## Sc5GeTe4 (space group I4/m, tetragonal)
r²SCAN results
remark: metallic, and in good metals electrons carry most of the heat
bulk over shear modulus: 1.74
longitudinal sound speed: 4.60 km/s
transverse sound speed: 2.62 km/s
mean sound speed: 2.92 km/s
Debye temperature: 298 K
minimum lattice thermal conductivity: 0.65 W/(m K)